cubic I1 Li1 in Fm-3m, cubic
functional: r2SCANh
computed energy band gap: 5.57 eV
measured: band gap = 6.1 eV (NaCl structure)